First-principles data

MoPt6Al (P4/mmm) / r²SCAN / size of the spin moment per molybdenum atom with spin-orbit interaction included: 0.94 Bohr magnetons / net spin moment μS from a spin-orbit calculation: 1.19 μB per formula unit
Ba1 O3 V1 (C222₁) / r2SCAN+U / magnetization M: 0.2 μ_B/atom
Br6 Ga1 Rb2 Tl3 (C2/m) / r2SCAN+rVV10 / hole mass parallel to the c-axis: 0.51 m_0 / mh* along b: 0.59 m_0 / hole effective mass perpendicular to the bc plane: 13 m_0
Bi3InSn2Se8 (C2/m) / r2SCAN+rVV10 / stiffness matrix element C11: 52.8 GPa / stiffness matrix element C12: 32.6 GPa / stiffness matrix element C13: 21.4 GPa / stiffness matrix element C22: 86.6 GPa / stiffness matrix element C23: 23.3 GPa / stiffness matrix element C33: 47.9 GPa
Ni2RhSb6 (P-31m) / r²SCAN / color coordinate L*: 85 / CIELAB a*: -2 / CIELAB yellow-blue coordinate b*: 0.00 / CIELAB chroma C*: 2
ZrTiPd2Cu2In2 (P-4m2) / r²SCAN / mean Bader charge on zirconium atoms: 1.58 e / mean Bader charge on titanium atoms: 1.42 e / mean Bader charge on palladium atoms: -1.16 e / mean Bader charge on copper atoms: -0.49 e / mean Bader charge on indium atoms: 0.16 e
β-K2SO4-type thallous selenate / r2SCAN shifted to the HSE06 gap / direct absorption edge (α = 1 μm⁻¹): 4.61 eV / calculated offset of the absorption onset above the band gap: 0.05 eV / direct absorption edge (α = 10 μm⁻¹): 4.86 eV / α at 589 nm (direct transitions only): 0.00 per μm / ideal solar conversion efficiency of a 0.5 micron thick PV cell without phonon-assisted absorption: 0.0 %
Ge1 Ni2 P1 (Pnma) / r²SCAN / Drude plasma energy ħΩ_p: 4.53 eV / RMS Fermi velocity: 5.89 ×10⁵ m/s / ρ0 × λ: 14.7 ×10⁻¹⁶ Ω m² / lowest Drude plasma frequency: 3.35 eV / highest plasma frequency ωp in any direction: 5.94 eV / best-axis ρλ: 9.38 ×10⁻¹⁶ Ω m²
Ag1 Br6 Cd1 Na2 (P1) / r2SCAN+rVV10 / DOS effective mass md* of the conduction band: 8.1 m_0 / Nc at 300 K: 5.8e+20 per cm³ / ΔE to next CB (same spin): 2.72 eV / hole effective mass mp*: 6.2 m_0 / hole DOS effective mass: 8.0 m_0 / 300 K effective density of valence-band states NV: 5.7e+20 per cm³
Hf1 Rh4 Si2 (Pnma) / r²SCAN / enthalpy of formation: -1.0 eV per atom
Au1 Fe2 Pt1 (Pmmm) / r²SCAN / stiffness matrix element C44: 80.8 GPa / stiffness matrix element C55: 37.2 GPa / stiffness matrix element C66: 94.3 GPa
Na3MnCr3Se8 (R-3m) / r²SCAN / mean Bader charge on sodium atoms: 0.85 e / mean Bader charge on manganese atoms: 1.19 e / mean Bader charge on chromium atoms: 1.29 e / mean Bader charge on selenium atoms: -0.95 e